Calculated properties

formula  space group  system  theory  remark  self-trapping energy EST [eV]
AlSr2GeP  P21/m, #11  self-trapped hole (STH)  r2SCAN+rVV10  no self-trapped carrier was found  0.00